DFT results

- (100)-oriented mercury(II) selenide surface in Pmmn, 6.5-Å-thick slab: LDA ionization energy 5.69 eV [lab value: HgSe (F-43m): ionisation energy 5.8 eV (photoelectric threshold)]
- magnesium rhodium carbide (Mg2Rh6C) in Fm-3m, (111) face, 13.6-Å-thick slab: PBEsol γ_surf 2.12 J/m²
- copper zinc iodide (Cu2ZnI4) in P-42m, neutral V(Zn), vs. pure elements, 28 atoms/cell: HSE06 (remark: doubtful: it includes the strain energy of another functional's geometry) ΔEf 3.25 eV
- Tl2SeCl2Br4 in I4/m, (101) surface, 11.6 Å film: LDA calculated minimum direct band gap 1.739 eV